{"formula": "orthorhombic CuBa2KB12Se2", "sg": "C2221", "xc": "r2SCAN", "density ρ [g/cc]": 4.48, "cohesive energy (E_coh) [eV/atom]": 5.45}
{"formula": "triclinic ThMnBi23Pb2TeSe18S3", "sg": "P1", "xc": "r2SCAN+rVV10", "density ρ [g/cc]": 7.97, "decomposition energy ΔEd (compound minus competing phases) [meV atom⁻¹]": 46, "cohesive energy (E_coh) [eV/atom]": 3.20, "N(EF) [per eV per atom]": 0.15}
{"formula": "tetragonal GaMnFe2", "sg": "P4/mmm", "xc": "r2SCAN", "density ρ [g/cc]": 7.78, "decomposition energy ΔEd (compound minus competing phases) [meV atom⁻¹]": 30, "cohesive energy (E_coh) [eV/atom]": 3.96, "N(EF) [per eV per atom]": 0.57}
{"formula": "hexagonal Th2Cs2As3", "sg": "P-6m2", "xc": "rev-vdW-DF2", "density ρ [g/cc]": 5.80, "decomposition energy ΔEd (compound minus competing phases) [meV atom⁻¹]": 80, "N(EF) [per eV per atom]": 0.35}
{"formula": "monoclinic Ta2Sc3S10", "sg": "C2/m", "xc": "r2SCAN+D4", "density ρ [g/cc]": 4.19, "decomposition energy ΔEd (compound minus competing phases) [meV atom⁻¹]": 63}
{"formula": "trigonal V2Gd2O2Se3", "sg": "P3m1", "xc": "r2SCAN", "density ρ [g/cc]": 6.90, "decomposition energy ΔEd (compound minus competing phases) [meV atom⁻¹]": 11, "cohesive energy (E_coh) [eV/atom]": 5.72}
{"formula": "CuFe2Mo3O12", "sg": "P-1", "xc": "r2SCAN+U", "density ρ [g/cc]": 3.74, "decomposition energy ΔEd (compound minus competing phases) [meV atom⁻¹]": 36}
{"formula": "brannerite-type copper metavanadate", "sg": "C2/m", "xc": "r2SCAN+U+rVV10", "density ρ [g/cc]": 4.54, "decomposition energy ΔEd (compound minus competing phases) [meV atom⁻¹]": -16}
{"formula": "trigonal PbAl3Au2", "sg": "P-3m1", "xc": "r2SCAN", "density ρ [g/cc]": 9.04, "decomposition energy ΔEd (compound minus competing phases) [meV atom⁻¹]": 28, "cohesive energy (E_coh) [eV/atom]": 3.76, "N(EF) [per eV per atom]": 0.35}
{"formula": "monoclinic HfMgCu2O4", "sg": "P2/m", "xc": "r2SCAN", "density ρ [g/cc]": 6.56, "decomposition energy ΔEd (compound minus competing phases) [meV atom⁻¹]": 61, "cohesive energy (E_coh) [eV/atom]": 5.70}
{"formula": "cubic Ru4Ac3Ge13", "sg": "Pm-3n", "xc": "r2SCAN", "density ρ [g/cc]": 8.39, "decomposition energy ΔEd (compound minus competing phases) [meV atom⁻¹]": 149, "cohesive energy (E_coh) [eV/atom]": 4.66, "N(EF) [per eV per atom]": 0.47}
{"formula": "trigonal actinium oxide (Ac2O3)", "sg": "P-3m1", "expt.": "density = 9.19 g/cm³ (hexagonal, 293 K)", "xc": "r2SCAN", "density ρ [g/cc]": 9.09, "cohesive energy (E_coh) [eV/atom]": 6.70}
{"formula": "Y4Hf6Ga2N5", "sg": "C2/m", "xc": "PBEsol", "density ρ [g/cc]": 9.78, "decomposition energy ΔEd (compound minus competing phases) [meV atom⁻¹]": 29, "N(EF) [per eV per atom]": 0.44}
{"formula": "triclinic AuC12F23", "sg": "P1", "case": "spin-restricted", "xc": "rev-vdW-DF2", "density ρ [g/cc]": 2.61}
{"formula": "monoclinic Al4Ti12C9", "sg": "C2/m", "xc": "r2SCAN", "density ρ [g/cc]": 4.42, "decomposition energy ΔEd (compound minus competing phases) [meV atom⁻¹]": 39, "cohesive energy (E_coh) [eV/atom]": 6.41, "N(EF) [per eV per atom]": 0.20}
{"formula": "BeWH4CO4", "sg": "F-43m", "xc": "r2SCAN+rVV10", "density ρ [g/cc]": 3.76, "decomposition energy ΔEd (compound minus competing phases) [meV atom⁻¹]": 46, "cohesive energy (E_coh) [eV/atom]": 5.17}